Simulation summary

PET-OMat-S (machine-learned potential) gives IrRuBaGe2 in I-4m2, tetragonal a bulk modulus of 60 GPa. DFT-PBEsol gives Pd5Se4 in P2_1/c, monoclinic a bulk modulus of 122 GPa. DFT-PBEsol gives ordered Mg1.5Zn0.5GeO4 in R-3m, rhombohedral a bulk modulus of 176 GPa. PET-OMat-S (machine-learned potential) predicts that In2Al3P4Sb in Cm has a bulk modulus of 64 GPa. DFT-PBEsol gives Zn5Zr4Ca in P4/mmm, tetragonal a bulk modulus of 93 GPa. PET-OMat-S (machine-learned potential) gives Pb4SSe2Te in R3m a bulk modulus of 43 GPa. EAM (force field) predicts that Co5WTi6 in Immm, orthorhombic has a bulk modulus of 135 GPa. DFT-PBEsol predicts that SrCa2Zn9 in R-3m has a bulk modulus of 60 GPa. DFT-PBEsol gives SnCuAg2Se4 in I-4, tetragonal a bulk modulus of 61 GPa. SevenNet-l3i5 (machine-learned potential) predicts that AuLaAs in P6_3/mmc, hexagonal (remark: doubtful: it relaxed to a cell whose proportions differ from the given one's by over 8%) has a bulk modulus of 70 GPa. MACE-MPA-0 (machine-learned potential) predicts that AlGaAu2Ca in P4/nmm, tetragonal has a bulk modulus of 69 GPa. DFT-PBEsol predicts that In3Al2GaAs3Sb3 in P31m has a bulk modulus of 54 GPa.